Simulation summary

With r2SCAN+SOC, we obtain for S_N (site 2 of 6) in ZrHf6CN6 (Cm) (1 in 18) (remark: doubtful: it includes the strain energy of another functional's geometry) a substitutional energy of 2.59 eV.